First-principles data

Formula & Symmetry & Case & Functional & Result \\
\hline
gamma-silicon nitride & - & gap: HSE06, wavelength: 589, thickness: 500 & DFT (r2SCAN) & computed Kane energy parameter of the lowest vertical band-to-band transition 0.01 eV \\
KBeAs & P63/mmc & - & DFT (r2SCAN) & computed Kane energy parameter of the lowest vertical band-to-band transition 1.11 eV \\
layered lithium niobite & - & - & DFT (r2SCAN) & computed Kane energy parameter of the lowest vertical band-to-band transition 2.96 eV \\
hexagonal strontium nickelate & - & - & DFT (r2SCAN) & computed Kane energy parameter of the lowest vertical band-to-band transition 0.00 eV; computed energy of the absorption threshold above the fundamental gap 0.45 eV \\
3C-gallium(III) phosphide & - & - & DFT (r2SCAN) & computed Kane energy parameter of the lowest vertical band-to-band transition 16.88 eV; computed energy of the absorption threshold above the fundamental gap 0.58 eV \\
chalcopyrite silver aluminium sulfide & - & - & DFT (r2SCAN) & computed Kane energy parameter of the lowest vertical band-to-band transition 1.87 eV \\
NbOF2 & C2 & gap: HSE06, wavelength: 589, thickness: 500 & DFT (r2SCAN) & computed Kane energy parameter of the lowest vertical band-to-band transition 0.01 eV \\
Al2MgTe4 & R-3m & - & r2SCAN+rVV10 & computed Kane energy parameter of the lowest vertical band-to-band transition 0.39 eV; computed energy of the absorption threshold above the fundamental gap 0.92 eV \\